Calculated properties

Fe5Co3 (space group Im-3m, no. 229) by SevenNet-l3i5 (machine-learned potential) => cell volume per atom 11 Å3/atom
Pb2SnS2Se (space group Imm2, no. 44), -1% [100] uniaxial strain by LDA => cell volume per atom 25 Å3/atom
Ca2Si3C (space group R32, no. 155) by PET-MAD-S 1.6 (machine-learned potential) => cell volume per atom 18 Å3/atom
GaAlP2 (space group P-4m2, no. 115), -0.75% [001] uniaxial strain by LDA => cell volume per atom 20 Å3/atom
Li2TaNbO6 (space group P4/m, no. 83) by GGA-PBEsol => cell volume per atom 11 Å3/atom
Cr3GaB4 (space group Pmmm), +1.2% biaxial strain in the (001) plane by PBE+rVV10L => cell volume per atom 9 Å3/atom
YCuOS (space group P-6m2, no. 187) by SevenNet-l3i5 (machine-learned potential) => cell volume per atom 21 Å3/atom
KTaSe3 (space group Pm-3m, no. 221) by revTPSS => cell volume per atom 26 Å3/atom